Simulation summary

At the r2SCAN level, AlN (P63mc) (wurtzite structure, in compression along [10-10], other stresses relaxed) shows a volume change (at 0.8% compressive strain) of -0.4 %, a volume change (at 2% compressive strain) of -1.0 %, a volume change (at 4% compressive strain) of -2.0 %, a volume change (at 6% compressive strain) of -3.1 %, a volume change (at 8% compressive strain) of -4.0 % and a volume change (at 10% compressive strain) of -4.9 %. According to r2SCAN, a periodically ordered alloy containing 1 Se_Si per 16 Si lattice sites in silicon (Fd3̄m, #227) (neutral Si₁₅Se supercell, space group F4̄3m, uniaxial tension along [111], all other stress components relaxed) has a volume change (at 1% tensile strain) of 0.4 %, a volume change (at 2.5% tensile strain) of 1.1 %, a volume change (at 3.1% tensile strain) of 1.5 %, a volume change (at 3.8% tensile strain) of 1.8 % and a volume change (at 4.1% tensile strain) of 2.0 %.